PET-OMat-S (machine-learned potential) gives a (111)-oriented L12 La3In surface [Pm-3m, No. 221] (14.7 Å slab) a surface energy of 0.60 J/m2.
DFT-LDA predicts that a (11-20) slab of NaLaO2 (sodium lanthanum oxide) [R-3m, No. 166] (7.2 Å slab) has a surface energy of 1.15 J/m2.
DFT (PBEsol) predicts that a (111)-oriented γ′-Ni3Ga surface (6.1 Å slab) has a surface energy of 1.92 J/m2.
r²SCAN+D4 gives a (11-20)-oriented InGa2AsSb2 surface [P3m1, No. 156] (4.4 Å slab) (remark: doubtful: it includes the strain energy of another functional's geometry) a surface energy of 0.46 J/m2.
optB86b-vdW predicts that a (11-20)-oriented PbCdTe2 surface [R-3m, No. 166] (8.8 Å slab) (remark: doubtful: it includes the strain energy of another functional's geometry) has a surface energy of 0.39 J/m2.
DFT-LDA gives a (11-20)-oriented GaAlN2 surface [P3m1, No. 156] (6.2 Å slab) a surface energy of 2.32 J/m2.
PET-MAD-S 1.6 (machine-learned potential) predicts that the (010) surface of MoGeSi [Fdd2] (8.8 Å film) has a surface energy of 1.62 J/m2.
DFT-LDA gives a (110)-oriented IrInBi surface [F-43m, No. 216] (11.4 Å slab) a surface energy of 0.97 J/m2.